Calculated properties

HSE06 run on zinc-blende InP (F-43m), Mg on In's site next to interstitial H, in its lowest form at each charge (remark: it may have changed its form) finished: strain-induced change in formation energy of the defect in charge state 0, most favourable orientation, (001) biaxial strain of -2% = 38 meV